Simulation summary

When the neutral Va<sub>Ba</sub> defect in BaNi<sub>2</sub>SnSb in P4/nmm (calculated in a cell of 30 atoms) is calculated with GGA-PBEsol, the DOS within ~0.4 eV of E<sub>F</sub> is 0.708 states/eV per atom.

When the neutral Cu<sub>Ti</sub> defect in TiCuAl<sub>6</sub> in Cmmm (calculated in a cell of 32 atoms) is calculated with HISS, the DOS within ~0.4 eV of E<sub>F</sub> is 0.284 states/eV per atom.

When Hf substituting for Pu in PuRuB4 in Cmmm (1 in 4) is calculated with HISS (remark: not the ground state), the DOS within ~0.4 eV of E<sub>F</sub> is 0.126 states/eV per atom, the spin polarisation near the Fermi level is -8.09 %, the M<sub>tot</sub> per cell is 14.78 μ_B and the highest spin moment of any atom is 4.424 μ_B.

When the neutral H<sub>i</sub> defect in Sr<sub>4</sub>RuFeO<sub>8</sub> in Cmmm (calculated in a cell of 28 atoms) is calculated with r²SCAN, the DOS within ~0.4 eV of E<sub>F</sub> is 0.174 states/eV per atom, the spin polarisation near the Fermi level is -98.78 %, the M<sub>tot</sub> per cell is 15 μ_B and the highest spin moment of any atom is 3.906 μ_B.

When Hf3TiSe5Te3 in P3m1 is calculated with rVV10, the DOS within ~0.4 eV of E<sub>F</sub> is 0.328 states/eV per atom, the G<sub>VRH</sub> is 20.67 GPa, the polycrystalline Young's modulus (Hill) is 51.23 GPa, the elastic stiffness c11 is 90.16 GPa, the elastic stiffness c12 is 19.79 GPa and the elastic stiffness c13 is 12.74 GPa.

We ran GGA-PBEsol on Rh<sub>4</sub>Pd<sub>3</sub>PtO<sub>8</sub> in R-3m and found that its DOS within ~0.4 eV of E<sub>F</sub> is 0.256 states/eV per atom and its RhPdO<sub>2</sub>–RhPtO<sub>2</sub> mixing energy (R-3m endmembers as reference) is 0.803 meV per atom.

We ran mBEEF on LaInAl in Pnma and found that its DOS within ~0.4 eV of E<sub>F</sub> is 0.651 states/eV per atom.

When Pb substituting for As in Sc5Co2As in Fmmm (1 in 4) is calculated with HSE, the DOS within ~0.4 eV of E<sub>F</sub> is 0.611 states/eV per atom.

We ran WC on WAlO<sub>4</sub> in Cmmm and found that its DOS within ~0.4 eV of E<sub>F</sub> is 0.203 states/eV per atom.

When Hf<sub>3</sub>Zr<sub>2</sub>S<sub>8</sub>Te<sub>2</sub> in P-3m1 is calculated with rVV10, the DOS within ~0.4 eV of E<sub>F</sub> is 0.239 states/eV per atom.

When SrTaIr2Al in I-4m2 is calculated with HSEsol, the DOS within ~0.4 eV of E<sub>F</sub> is 0.547 states/eV per atom.

We ran HSE on the Se<sub>P</sub> defect in Ca<sub>5</sub>SbP<sub>2</sub> in Fmmm (sublattice concentration 1/8) and found that its DOS within ~0.4 eV of E<sub>F</sub> is 0.248 states/eV per atom.